DFT results

ordered Mg0.5Zn0.5S in I-42d, no. 122
functional: DFT-HSE06
theoretical electronic band gap: 3.94 eV

LiCN in Pnma, no. 62
functional: DFT (LDA)
theoretical electronic band gap: 5.60 eV